{"compound": "FeCo4Pd8", "space_group": "C2/m", "system": "at 8 GPa", "method": "GGA-PBEsol", "net magnetic moment μ [μB/atom]": 1.02}
{"compound": "Co₃In₂", "space_group": "P-3m1, No. 164", "method": "r2SCAN+SOC", "net magnetic moment μ [μB/atom]": 1.01}
{"compound": "NdBiSbO₄Cl", "space_group": "I4/mmm, No. 139", "method": "v2-sregTM", "net magnetic moment μ [μB/atom]": 0.37}
{"compound": "NiCo4Ga3", "space_group": "P4/mmm", "method": "SOGGA11", "remark": "doubtful", "net magnetic moment μ [μB/atom]": 0.29}
{"compound": "Fe₆PtPdMn₂", "space_group": "P4mm, No. 99", "method": "r²SCAN", "net magnetic moment μ [μB/atom]": 2.52}
{"compound": "Sc3CoPb3Ge2", "space_group": "P-62m", "method": "GGA-PBEsol", "net magnetic moment μ [μB/atom]": 0.05}
{"compound": "Pt₃Ni₄", "space_group": "Immm, No. 71", "system": "AFM stacking of FM (010) layers", "method": "r²SCAN", "net magnetic moment μ [μB/atom]": 0.00}
{"compound": "Mn₂ZnGa", "space_group": "I4/mmm, No. 139", "method": "HISS", "net magnetic moment μ [μB/atom]": 0.00}
{"compound": "BaRuO₄", "space_group": "I4₁/a, No. 88", "system": "constrained to the CaRuO₄ lattice", "method": "r²SCAN", "net magnetic moment μ [μB/atom]": 0.33}
{"compound": "UCd", "space_group": "P4/mmm, No. 123", "method": "GGA-PBEsol", "net magnetic moment μ [μB/atom]": 0.78}
{"compound": "Fe₂In", "space_group": "P-3m1, No. 164", "method": "WC", "net magnetic moment μ [μB/atom]": 1.59}
{"compound": "MnWP₂", "space_group": "P6₃/mmc, No. 194", "method": "GGA-PBEsol", "net magnetic moment μ [μB/atom]": 0.38}
{"compound": "Co₃CuAl₄", "space_group": "P3m1, No. 156", "method": "MS-B86bl", "net magnetic moment μ [μB/atom]": 0.56}
{"compound": "Fe5PdNi6", "space_group": "Cmmm", "system": "-4.5% uniaxial strain along [100]", "method": "DFT-LDA", "net magnetic moment μ [μB/atom]": 1.41}
{"compound": "CoPt₇Si₂", "space_group": "I4/mmm, No. 139", "method": "PBEsol+SOC", "net magnetic moment μ [μB/atom]": 0.27}
{"compound": "Fe3Ge", "space_group": "Pm-3m", "system": "spins up-up-down", "method": "r²SCAN", "net magnetic moment μ [μB/atom]": 0.75, "observed": "Fe3Ge (cubic, Pm-3m): saturation moment per atom 1.65 μB"}